DFT results

[HSE06] Ti2HfIr2CoAl2 [P-4m2]: formation energy per atom = -0.71 eV per atom
[r2SCAN] Cu₂HgGa₂S₅ [Cm, monoclinic]: formation energy per atom = -0.59 eV per atom
[WC] HgInSbSe [R3m, rhombohedral]: polycrystalline shear modulus in the Voigt-Reuss-Hill approximation = 17.17 GPa, aggregate Young's modulus Y (VRH) = 46.01 GPa, C11 = 74.52 GPa, C12 = 35.16 GPa, C13 = 32.21 GPa, C33 = 82.36 GPa
[HSEsol] SnGeO₄ [P2₁/c, monoclinic]: calculated Eg (direct) = 2.869 eV
[PBEsol] Sc₄RhCu₂Al [R-3m, rhombohedral]: calculated bandgap energy = 0.00 eV
[PBEsol] Ga₃Sn₂ [R-3m, rhombohedral]: formation energy per atom = 0.05 eV per atom
[PBEsol] Co₂AgCu [R-3m, rhombohedral], 90° spiral magnetic order: density of electronic states g(E) within roughly 0.4 eV on either side of the Fermi level = 1.500 states/eV per atom, maximum spin magnetic moment on a single atom = 1.350 μB
[LDA] Fe3Cu2Co2 [C2/m]: density of electronic states g(E) within roughly 0.2 eV on either side of the Fermi level = 0.914 states/eV per atom, spin polarization ratio near the Fermi energy = -42.48 %, maximum spin magnetic moment on a single atom = 2.442 μB
[r2SCAN] Ag₃InP₂O₈ [C2/m, monoclinic]: V/N = 12.7 Å³ per atom
[WC] PbMnZnF6 [P312] (remark: doubtful): hole effective mass (harmonic mean over directions) = 5.215 m_0
[DD-r²SCANH] YCl₃ [Pmmn, orthorhombic]: calculated Eg (direct) = 7.231 eV
[PBEsol] HfTi₃O₈ [Cm, monoclinic]: V/N = 12.0 Å³ per atom